Computed values

| Compound | Symmetry | System | Theory | Remark | Result |
|---|---|---|---|---|---|
| RhIn₅ | I4/mcm | lead substitutional on indium (10-fold site), substitution level 1/20 | HSE | doubtful: it includes the strain energy of another functional's geometry | substitution energy 0.5 eV |
| ZnSiO₃ ilmenite | - | platinum substitutional on zinc, dopant: Pt, 12.5% | HSE | - | computed largest energy gap near the Fermi level 3.230 eV; computed ε(lowest unoccupied) − ε(highest occupied) 3.230 eV; net spin magnetization integrated over the cell 2 Bohr magnetons; highest spin moment of any atom 1.329 Bohr magnetons |